## tungsten titanium molybdenum telluride W2TiMoTe8 (P-6m2), neutral W-site vacancy, 36-atom host supercell
HSE12s results
density of states within about 0.4 eV of the Fermi energy: 0.350 states/eV per atom